{"compound": "InGaZnO4 (amorphous)", "system": "O atom (neighbours Ga at 1.85 Å (which has 5 O), In at 2.14 Å (6 O), In at 2.24 Å (6 O)), pristine, quenched model 2, 1 eV broadening, energies calibrated against the measured ZnO peak", "method": "r2SCAN with a full core hole", "remark": "such values missed their lab check; a learned potential made the glass", "O K-edge onset energy (σ = 0.25 Mb) [eV]": 531.49, "center of gravity of the O K-edge absorption from 528 to 548 eV [eV]": 538.40, "O K-edge XAS peak position (1st of 3 peaks) [eV]": 532.9, "O K-edge NEXAFS peak energy (2nd peak out of 3) [eV]": 539.9, "O K-edge photoabsorption peak location (no. 3 of 3) [eV]": 546.8}
{"compound": "amorphous InGaZnO_x (In/Ga/Zn molar ratio 5/1/6)", "system": "O atom (of a hydroxyl; neighbours Zn at 2.03 Å (which has 4 O), In at 2.25 Å (6 O), In at 2.33 Å (6 O); H at 0.971 Å; 0.97 Å from the defect) at interstitial H (charge +1; as a hydroxyl; nearest metals Zn at 2.4 Å, Zn at 2.6 Å, In at 2.7 Å, In at 2.9 Å and Zn at 3.0 Å), broadening of 1 eV, energy axis shifted so the ZnO peak matches experiment", "method": "LAK with a full core hole on r2SCAN geometries", "remark": "such values missed their lab check; a learned potential made the glass", "O K-edge onset energy (σ = 0.25 Mb) [eV]": 533.28, "center of gravity of the O K-edge absorption from 528 to 548 eV [eV]": 539.07, "O K-edge XAS peak position (1st of 2 peaks) [eV]": 535.8, "O K-edge NEXAFS peak energy (2nd peak out of 2) [eV]": 539.3}
{"compound": "amorphous InGaZnO_x (In/Ga/Zn molar ratio 4/1/1)", "system": "O atom (of a hydroxyl; neighbours In at 2.12 Å (which has 5 O), In at 2.21 Å (6 O), Zn at 2.36 Å (5 O); H at 0.984 Å; 0.98 Å from the defect) at interstitial H (charge +1; as a hydroxyl; nearest metals Ga at 2.5 Å, In at 2.5 Å, In at 2.5 Å, Zn at 2.7 Å and In at 3.3 Å), broadening of 1 eV, energy axis shifted so the ZnO peak matches experiment", "method": "LAK with a full core hole on r2SCAN geometries", "remark": "such values missed their lab check; a learned potential made the glass", "O K-edge onset energy (σ = 0.25 Mb) [eV]": 533.24, "center of gravity of the O K-edge absorption from 528 to 548 eV [eV]": 539.34, "O K-edge XAS peak position (1st of 3 peaks) [eV]": 534.8, "O K-edge NEXAFS peak energy (2nd peak out of 3) [eV]": 536.7, "O K-edge photoabsorption peak location (no. 3 of 3) [eV]": 542.9}
{"compound": "amorphous InGaZnO_x (In/Ga/Zn molar ratio 1/3/6)", "system": "O atom (neighbours Ga at 1.85 Å (which has 4 O), Zn at 1.93 Å (4 O), Zn at 1.99 Å (4 O), Zn at 2.13 Å (4 O)), pristine, quenched model 4, 1 eV broadening, energies calibrated against the measured ZnO peak", "method": "r2SCAN with half a core hole", "remark": "such values missed their lab check; a learned potential made the glass", "O K-edge onset energy (σ = 0.25 Mb) [eV]": 532.94, "center of gravity of the O K-edge absorption from 528 to 548 eV [eV]": 538.97, "O K-edge XAS peak position (1st of 2 peaks) [eV]": 535.4, "O K-edge NEXAFS peak energy (2nd peak out of 2) [eV]": 538.3}
{"compound": "amorphous In-Ga oxide (In:Ga = 1:1)", "system": "O atom (neighbours Ga at 1.89 Å (which has 5 O), In at 2.02 Å (6 O), In at 2.19 Å (5 O)), defect-free, quenched sample 1, 1 eV broadening, energy scale calibrated to ZnO's measured peak", "method": "r2SCAN with half a core hole", "remark": "such values missed their lab check; a learned potential made the glass", "O K-edge onset energy (σ = 0.25 Mb) [eV]": 531.34, "center of gravity of the O K-edge absorption from 528 to 548 eV [eV]": 538.85, "O K-edge XAS peak position (1st of 3 peaks) [eV]": 533.8, "O K-edge NEXAFS peak energy (2nd peak out of 3) [eV]": 540.0, "O K-edge photoabsorption peak location (no. 3 of 3) [eV]": 542.4}
{"compound": "Ga2O3 (amorphous)", "system": "O atom (neighbours Ga at 1.82 Å (which has 4 O), Ga at 1.84 Å (5 O), Ga at 1.85 Å (4 O)), pristine, quenched model 1, 1 eV broadening, energies calibrated against the measured ZnO peak", "method": "r2SCAN with a full core hole", "remark": "such values missed their lab check; a learned potential made the glass", "O K-edge onset energy (σ = 0.25 Mb) [eV]": 533.62, "center of gravity of the O K-edge absorption from 528 to 548 eV [eV]": 539.24, "O K-edge XAS peak position (1st of 2 peaks) [eV]": 537.7, "O K-edge NEXAFS peak energy (2nd peak out of 2) [eV]": 545.0}
{"compound": "amorphous indium-zinc oxide (1:3 In:Zn)", "system": "O atom (neighbours Zn at 1.99 Å (which has 4 O), Zn at 2.04 Å (5 O), Zn at 2.05 Å (5 O), In at 2.14 Å (5 O); 3.56 Å from the defect) at an O vacancy (charge 0; the missing O was bonded to 2 In and 2 Zn; nearest metals In at 1.7 Å, Zn at 2.3 Å, In at 2.5 Å, Zn at 2.6 Å and Zn at 3.1 Å), broadening of 1 eV, energy axis shifted so the ZnO peak matches experiment", "method": "LAK with a full core hole on r2SCAN geometries", "remark": "such values missed their lab check; a learned potential made the glass; it may ionize in a larger cell; includes a lasting rearrangement of the glass", "O K-edge onset energy (σ = 0.25 Mb) [eV]": 531.51, "center of gravity of the O K-edge absorption from 528 to 548 eV [eV]": 538.38, "O K-edge XAS peak position (1st of 2 peaks) [eV]": 536.9, "O K-edge NEXAFS peak energy (2nd peak out of 2) [eV]": 542.6}
{"compound": "amorphous InGaZnO_x (In/Ga/Zn molar ratio 2/1/2)", "system": "O atom (neighbours Ga at 1.87 Å (which has 5 O), Zn at 1.97 Å (4 O), In at 2.23 Å (5 O), In at 2.31 Å (6 O); 2.96 Å from the defect) at an O vacancy (charge 0; the missing O was bonded to 2 In and 2 Zn; nearest metals Zn at 1.6 Å, Zn at 1.7 Å, In at 1.9 Å, In at 2.6 Å and Ga at 3.4 Å), broadening of 1 eV, energy axis shifted so the ZnO peak matches experiment", "method": "r2SCAN with a full core hole", "remark": "such values missed their lab check; a learned potential made the glass", "O K-edge onset energy (σ = 0.25 Mb) [eV]": 532.21, "center of gravity of the O K-edge absorption from 528 to 548 eV [eV]": 538.53, "O K-edge XAS peak position (1st of 2 peaks) [eV]": 535.2, "O K-edge NEXAFS peak energy (2nd peak out of 2) [eV]": 538.1}
{"compound": "amorphous InGaZnO_x (In/Ga/Zn molar ratio 4/2/3)", "system": "O atom (neighbours Ga at 1.85 Å (which has 4 O), Zn at 2.09 Å (5 O), In at 2.11 Å (6 O), Ga at 2.32 Å (5 O)), pristine, quenched model 1, 1 eV broadening, energies calibrated against the measured ZnO peak", "method": "LAK with a full core hole on r2SCAN geometries", "remark": "such values missed their lab check; a learned potential made the glass", "O K-edge onset energy (σ = 0.25 Mb) [eV]": 532.17, "center of gravity of the O K-edge absorption from 528 to 548 eV [eV]": 538.52, "O K-edge XAS peak position (1st of 2 peaks) [eV]": 533.6, "O K-edge NEXAFS peak energy (2nd peak out of 2) [eV]": 541.0}
{"compound": "amorphous InGaZnO_x (In/Ga/Zn molar ratio 1/3/2)", "system": "O atom (neighbours Ga at 1.90 Å (which has 4 O), Ga at 2.04 Å (5 O), Zn at 2.05 Å (4 O); 2.38 Å from the defect) at an O vacancy (charge +2; the missing O was bonded to 2 In, 1 Ga and 1 Zn; nearest metals In at 2.1 Å, Ga at 2.2 Å, Zn at 2.5 Å, Zn at 3.6 Å and In at 3.6 Å), broadening of 1 eV, energy axis shifted so the ZnO peak matches experiment", "method": "LAK with a full core hole on r2SCAN geometries", "remark": "such values missed their lab check; a learned potential made the glass", "O K-edge onset energy (σ = 0.25 Mb) [eV]": 531.71, "center of gravity of the O K-edge absorption from 528 to 548 eV [eV]": 538.13, "O K-edge XAS peak position (1st of 3 peaks) [eV]": 533.7, "O K-edge NEXAFS peak energy (2nd peak out of 3) [eV]": 536.2, "O K-edge photoabsorption peak location (no. 3 of 3) [eV]": 544.4}
{"compound": "amorphous InGaZnO_x (In/Ga/Zn molar ratio 1/1/4)", "system": "O atom (neighbours Ga at 1.90 Å (which has 4 O), Zn at 2.02 Å (5 O), Zn at 2.07 Å (4 O), Zn at 2.10 Å (5 O); 3.96 Å from the defect) at an O vacancy (charge 0; the missing O was bonded to 1 In, 1 Ga and 1 Zn; nearest metals Ga at 1.4 Å, Zn at 1.5 Å, In at 2.8 Å, Ga at 3.3 Å and Zn at 3.5 Å), broadening of 1 eV, energy axis shifted so the ZnO peak matches experiment", "method": "r2SCAN with a full core hole", "remark": "such values missed their lab check; a learned potential made the glass", "O K-edge onset energy (σ = 0.25 Mb) [eV]": 532.28, "center of gravity of the O K-edge absorption from 528 to 548 eV [eV]": 538.48, "O K-edge XAS peak position (1st of 3 peaks) [eV]": 534.1, "O K-edge NEXAFS peak energy (2nd peak out of 3) [eV]": 538.0, "O K-edge photoabsorption peak location (no. 3 of 3) [eV]": 541.8}
{"compound": "amorphous In-Zn oxide (In:Zn = 1:1)", "system": "O atom (neighbours Zn at 1.92 Å (which has 4 O), Zn at 2.02 Å (4 O), Zn at 2.07 Å (4 O), In at 2.16 Å (5 O)), defect-free, quenched sample 1, 1 eV broadening, energy scale calibrated to ZnO's measured peak", "method": "r2SCAN with a full core hole", "remark": "such values missed their lab check; a learned potential made the glass", "O K-edge onset energy (σ = 0.25 Mb) [eV]": 532.11, "center of gravity of the O K-edge absorption from 528 to 548 eV [eV]": 538.26, "O K-edge XAS peak position (1st of 2 peaks) [eV]": 535.1, "O K-edge NEXAFS peak energy (2nd peak out of 2) [eV]": 539.1}
{"compound": "amorphous InGaZnO_x (In/Ga/Zn molar ratio 5/1/3)", "system": "O atom (neighbours Zn at 1.98 Å (which has 4 O), In at 2.12 Å (5 O), In at 2.17 Å (5 O), In at 2.26 Å (6 O)), pristine, quenched model 4, 1 eV broadening, energies calibrated against the measured ZnO peak", "method": "r2SCAN with a full core hole", "remark": "such values missed their lab check; a learned potential made the glass", "O K-edge onset energy (σ = 0.25 Mb) [eV]": 531.94, "center of gravity of the O K-edge absorption from 528 to 548 eV [eV]": 538.20, "O K-edge XAS peak position (1st of 3 peaks) [eV]": 534.2, "O K-edge NEXAFS peak energy (2nd peak out of 3) [eV]": 538.6, "O K-edge photoabsorption peak location (no. 3 of 3) [eV]": 540.5}
{"compound": "amorphous InGaZnO_x (In/Ga/Zn molar ratio 1/1/2)", "system": "O atom (neighbours Ga at 1.84 Å (which has 5 O), Zn at 1.91 Å (4 O), Zn at 1.97 Å (4 O)), pristine, quenched model 3, 1 eV broadening, energies calibrated against the measured ZnO peak", "method": "r2SCAN with a full core hole", "remark": "such values missed their lab check; a learned potential made the glass", "O K-edge onset energy (σ = 0.25 Mb) [eV]": 532.10, "center of gravity of the O K-edge absorption from 528 to 548 eV [eV]": 538.75, "O K-edge XAS peak position (1st of 2 peaks) [eV]": 534.0, "O K-edge NEXAFS peak energy (2nd peak out of 2) [eV]": 537.3}
{"compound": "amorphous InGaZnO_x (In/Ga/Zn molar ratio 2/1/1)", "system": "O atom (neighbours Ga at 1.85 Å (which has 5 O), In at 2.08 Å (6 O), In at 2.13 Å (6 O)), pristine, quenched model 2, 1 eV broadening, energies calibrated against the measured ZnO peak", "method": "LAK with a full core hole on r2SCAN geometries", "remark": "such values missed their lab check; a learned potential made the glass", "O K-edge onset energy (σ = 0.25 Mb) [eV]": 532.08, "center of gravity of the O K-edge absorption from 528 to 548 eV [eV]": 539.08, "O K-edge XAS peak position (1st of 3 peaks) [eV]": 533.6, "O K-edge NEXAFS peak energy (2nd peak out of 3) [eV]": 538.9, "O K-edge photoabsorption peak location (no. 3 of 3) [eV]": 540.8}
{"compound": "amorphous InGaZnO_x (In/Ga/Zn molar ratio 1/2/1)", "system": "O atom (neighbours Ga at 1.82 Å (which has 4 O), Ga at 1.84 Å (5 O), Zn at 2.05 Å (5 O)), pristine, quenched model 3, 1 eV broadening, energies calibrated against the measured ZnO peak", "method": "r2SCAN with half a core hole", "remark": "such values missed their lab check; a learned potential made the glass", "O K-edge onset energy (σ = 0.25 Mb) [eV]": 532.58, "center of gravity of the O K-edge absorption from 528 to 548 eV [eV]": 539.46, "O K-edge XAS peak position (1st of 4 peaks) [eV]": 534.7, "O K-edge NEXAFS peak energy (2nd peak out of 4) [eV]": 539.8, "O K-edge photoabsorption peak location (no. 3 of 4) [eV]": 543.1, "position of the 4th of 4 absorption peaks at the O K edge [eV]": 546.3}